We ran r²SCAN on N3 Ti2 Zn1 [C2/m] and found that its magnetization M is 0.00 μ_B/atom.

We ran r²SCAN on Ba9 Br16 Sn5 [P3m1] and found that its magnetization M is 0.00 μ_B/atom.

When O1 S1 Sc2 [P63/mmc] is calculated with r²SCAN+rVV10, the magnetization M is 0.00 μ_B/atom.

When Be1 P1 Rb1 [Pnma] is calculated with r²SCAN+rVV10, the magnetization M is 0.00 μ_B/atom.

When As2 Mg1 [I4122] is calculated with r²SCAN+rVV10, the magnetization M is 0.00 μ_B/atom.

When Al1 H1 O1 [Cmmm] is calculated with r²SCAN, the magnetization M is 0.00 μ_B/atom.

We ran r²SCAN+rVV10 on ordered K1.5Na0.5MgSiO4 [Pc] and found that its magnetization M is 0.00 μ_B/atom.

When Al3 Ni2 Tb1 [P6/mmm] is calculated with r²SCAN (remark: 4f moments left out), the magnetization M is 0.00 μ_B/atom.